DFT results

We ran LDA on HfPd₂Cu [P4/mmm] and found that its D(E) averaged from about 0.2 eV below to about 0.2 eV above EF is 0.907 states/eV per atom and its Fermi-surface average of vF is 2.592 10⁵ m/s.
We ran HSE06 on Mg₃AuAl₃Si₂ [P6̄2m] and found that its D(E) averaged from about 0.2 eV below to about 0.2 eV above EF is 0.204 states/eV per atom.
We ran r2SCAN on Mo₃RuCN₃ [Pm] and found that its D(E) averaged from about 0.2 eV below to about 0.2 eV above EF is 0.354 states/eV per atom.
When Zr₂ZnC [P6₃/mmc] is calculated with MS2, the D(E) averaged from about 0.2 eV below to about 0.2 eV above EF is 0.747 states/eV per atom.
When In4NAs3 [R3m] (-2.4% biaxial strain in the (0001) plane) is calculated with r²SCAN+D4, the D(E) averaged from about 0.2 eV below to about 0.2 eV above EF is 0.092 states/eV per atom, the energy relative to the unstrained structure is 11.50 meV/atom and the average in-plane normal stress (+ tensile, − compressive) is -3.171 GPa.
We ran r²SCAN+rVV10 on CoTeI [Pmmn] (at a pressure of 1 GPa) and found that its D(E) averaged from about 0.2 eV below to about 0.2 eV above EF is 0.358 states/eV per atom.
Experimentally, unstrained MnNi2Ga (tetragonal martensite) has an ordered moment of 2.83 μB (for Mn, extrapolated to 0 K by fit, polarised neutron scattering). When MnNi₂Ga [P4/mmm] (with the lattice vectors of MnIr₂Ga) is calculated with r²SCAN+rVV10, the D(E) averaged from about 0.2 eV below to about 0.2 eV above EF is 0.647 states/eV per atom, the Fermi-surface average of vF is 3.455 10⁵ m/s, the spin polarization ratio near the Fermi energy is -48.21 % and the largest local spin magnetic moment μ_spin is 4.032 μ_B.
We ran PBEsol on WMoGe₄ [Cmmm] and found that its D(E) averaged from about 0.2 eV below to about 0.2 eV above EF is 0.263 states/eV per atom, its ħω_p (directional average) is 2.708 eV and its bulk resistivity × MFP, directional mean is 32.11 10⁻¹⁶ Ω m².
We ran PBEsol on ScZr₂N₂ [Immm] and found that its D(E) averaged from about 0.2 eV below to about 0.2 eV above EF is 0.538 states/eV per atom, its Hill shear modulus is 105.3 GPa, its VRH Young's modulus is 261.6 GPa, its ħω_p (directional average) is 4.397 eV, its bulk resistivity × MFP, directional mean is 12.08 10⁻¹⁶ Ω m² and its ν (Hill average) is 0.242.
We ran BLYP on V₄AuC₂S [P6̄m2] and found that its D(E) averaged from about 0.2 eV below to about 0.2 eV above EF is 0.706 states/eV per atom.
We ran LDA on Ba₃MgO [Pm3̄m] (-2% (001) biaxial strain) and found that its D(E) averaged from about 0.2 eV below to about 0.2 eV above EF is 0.975 states/eV per atom, its energy relative to the unstrained structure is 2.854 meV/atom and its average in-plane normal stress (+ tensile, − compressive) is -0.881 GPa.
When TiNi₂ [Fd3̄m] (uniaxially strained by +0.8% along [001]) is calculated with r2SCAN, the D(E) averaged from about 0.2 eV below to about 0.2 eV above EF is 1.173 states/eV per atom, the energy relative to the unstrained structure is 0.547 meV/atom and the applied uniaxial stress (σ > 0 for tension) is 1.769 GPa.